DFT results

Calculations on an O atom (bonded to 1 Ga and 3 Zn; 2.67 Å from the defect) at interstitial H (charge -1; as H on metal; nearest metals Zn at 1.7 Å, Zn at 1.9 Å, Zn at 2.3 Å, Zn at 2.8 Å and Zn at 3.0 Å) in amorphous gallium zinc oxide with an atomic Ga:Zn ratio of 1:1 with HSE06 on r2SCAN geometries (remark: such values missed their lab check; a learned potential made the glass; usually not the lowest form at this charge; includes a lasting rearrangement of the glass) yield a ¹⁷O quadrupolar coupling constant C_Q of 2.25 MHz.
Calculations on BHI(ads) → BH(ads) + I(ads) on the Mo(321) surface with r2SCAN+rVV10//rev-vdW-DF2 (remark: not checked against measurements) yield a surface reaction energy ΔE, each adsorbate in its own cell of -1.77 eV.
With PBEsol, we obtain for the band of the Si-C stretch of CH3 bonded to Si (mixed with the motion of the slab's own bonds; one mode per cell) at the reacting site after the step O-H* + SiMe3Cl → O-SiMe3* + HCl on amorphous SiO2 with 4.1 OH per nm² (1.5 nm² cell) (remark: not checked against measurements; one small patch, and a learned potential made the glass; the product may have lower forms; less sure, as it couples to atoms that were held) an IR band intensity per simulation cell (electric field along the surface normal) of 13 km/mol.
Calculations on an adlayer of NH2 on Co/Si-terminated CoSi2(110) (1.21 nm² cell) with r2SCAN+rVV10//rev-vdW-DF2 (remark: not checked against measurements) yield a mean energy of formation per adsorbate from NH₃(g) and H₂(g) at 13.2 per nm² of -0.44 eV.
With harmonic transition-state theory on rev-vdW-DF2, we obtain for the surface dissociation step H₂(ad) → 2 H(ad) on ruthenium(101̄1) (remark: this method missed its lab check on barriers; it probably has a faster way to split) a log10 kf(200 °C) in s⁻¹ of 13.0, a log10 kf(300 °C) in s⁻¹ of 13.1, a log10 kf(400 °C) in s⁻¹ of 13.1, a log10(k_rev/s⁻¹) at 300 °C, per site at unit coverages of 6.6 and a log10 of the reaction probability per gas-surface collision at 300 °C of 0.0.
With PBEsol at r2SCAN's lattice, we obtain for C on P's site next to interstitial H in zinc-blende InP in F-43m (charge 0, C3v symmetry) a bond length r(H–C) at the defect centre (64-site cell, one-point Brillouin-zone sampling) of 1.121 Å.
With TASK, we obtain for a stack of SiO2 on Si3N4 (at interface 2) (remark: one small model of the interface; the same calculation in HSE06 missed its lab check) a valence band offset, VBM of amorphous Si₃N₄ minus VBM of amorphous SiO₂ of 2.29 eV and an electron barrier height from the amorphous Si₃N₄ CBM to the amorphous SiO₂ CBM of 1.70 eV.
Calculations on Sc on Al's site at the inversion domain boundary of the type IDB* on (10-10) in AlN in P63mc (charge 0) with r²SCAN yield a Bader charge on Sc at the site closest to the fault plane of 1.88 e, a d_min(Sc–X) at the site nearest the fault plane, X = any neighboring atom of 2.026 Å, a Q_Bader(Sc), far from the fault of 1.88 e, a dNN(Sc) far from the fault of 2.035 Å and a relaxation volume at a bulk-like site far from the fault plane of 7.2 Å3.
With PBEsol ΔSCF on r2SCAN+rVV10 geometries, we obtain for a C atom (in C3H9Si; bonded to 3 H and Si; one of 3 alike) of the adsorbed product of the step O-H* + SiMe3(NMe2) → O-SiMe3* + HNMe2 on GaN(0001) with OH (θ = 3/4) and H₂O (θ = 1/4) coadsorbed on separate top-layer Ga atoms (adsorption density 0.95 nm⁻²) (remark: not checked against measurements; the slab has an unscreened polarization field; the surface is metastable, as it has a lower form; the product may have lower forms) a C 1s binding energy shift vs. C bound to 3 H and Si in gas-phase DMATMS of -0.97 eV.
With LAK on r2SCAN geometries, we obtain for an O atom (neighbours Ga at 1.85 Å (which has 4 O), Zn at 1.89 Å (4 O), In at 2.16 Å (4 O); 2.81 Å from the defect) at an O vacancy (charge +1; the missing O was bonded to 2 In and 2 Zn; nearest metals In at 2.0 Å, Zn at 2.1 Å, Zn at 2.3 Å, In at 2.8 Å and Zn at 3.2 Å) in amorphous In-Ga-Zn oxide (In:Ga:Zn = 1:3:2) (remark: a learned potential made the glass; this form is never the stable one in HSE06) a s-channel spin population in the atom's projector augmented-wave sphere of 0.012 electrons and a p-projected spin density integrated over the atomic PAW sphere of 0.059 electrons.
Calculations on the decomposition of *CH₃OH to *CH₃ and *OH on CO-modified Rh(111) (CO coverage 6.0 nm⁻²) (surface cell area 1.01 nm²) with harmonic transition-state theory on RPBE//rev-vdW-DF2 yield a log10 kf(200 °C) in s⁻¹ of -5.4, a log10 kf(300 °C) in s⁻¹ of -2.3, a log10 kf(400 °C) in s⁻¹ of -0.1, a log10(k_rev/s⁻¹) at 300 °C, per site at unit coverages of 0.4 and a log10(reaction probability per collision from the gas) at 300 °C, site blocking by the layer ignored of -17.7.
Calculations on Hf₀.₂₅Zr₀.₇₅O₂, orthorhombic Pbca, antipolar, V_O site fraction 6.25%, uncompensated (fully relaxed, single Zr₂₄Hf₈O₆₀ SQS) with PBEsol (remark: not checked against measurements) yield a total energy difference with respect to the polar Pca2_1 polymorph of -15.1 meV per formula unit.